Calculated properties

formula & symmetry & theory & heat of formation [eV per atom] \\
\hline
CsLaMgF₆ & F4̄3m & hybrid DFT (HSE06) & -3.71 \\
Cs₆RbTlO₄ & P3m1 & r²SCAN+rVV10 & -1.17 \\
TiFeCo2 & P4/mmm & DFT (r2SCAN) & -0.30 \\
Sr₂La₃Sb₃ & P6₃/mcm & DFT (PBE) & -0.93 \\
Rb₂InGaF₆ & Fm3̄m & DFT (r2SCAN) & -2.77 \\
BaIrPdAs2 & I4/mmm & DFT (r2SCAN) & -0.79 \\
cobalt dioxide & Pna2₁ & r²SCAN+U & -0.64 \\
HgBrF & P4/nmm & r²SCAN+rVV10 & -1.05 \\